First-principles data

* Co2PdNi (P-6m2), (11-20)-oriented surface, 3.8 Å thick layer: HISS (remark: doubtful: it includes the strain energy of another functional's geometry) surface energy γ 1.27 J m-2
* Mg6Rh2Pd (P-3m1), (10-10)-oriented surface, 7.8 Å thick layer: WC mean density of states in a window of roughly ±0.2 eV centred on EF 0.421 states/eV per atom
* Sr2ScO3Cl (P4/nmm): PBEsol static dielectric constant ε0 34.8
* two-layer pseudowollastonite (CaSiO3), Zn-on-Si substitution (site 2 of 2), 1 out of 6: HSE06 calculated largest Eg near the Fermi energy 3.345 eV, calculated occupied-unoccupied gap 2.566 eV, net magnetic moment of the simulation cell (spin only) 2 μB, maximum spin magnetic moment on a single atom 0.820 μB